DFT results

According to r2SCAN meta-GGA, Au1 Ge1 P1 (No. 5) has a root-mean-square displacement of gold atoms along a at 298 K of 0.083 Å, a r.m.s. amplitude of vibration of gold parallel to the b axis at 298 K of 0.069 Å, a r.m.s. amplitude of thermal vibration of Au along the c-axis at T = 298 K of 0.067 Å, a root-mean-square displacement of germanium atoms along a at 298 K of 0.086 Å, a r.m.s. amplitude of vibration of germanium parallel to the b axis at 298 K of 0.072 Å and a r.m.s. amplitude of thermal vibration of Ge along the c-axis at T = 298 K of 0.069 Å.

At the r²SCAN shifted to the HSE06 gap level, Ag3 As1 F12 (No. 2) shows an α at 589 nm (direct transitions only) of 34 per μm.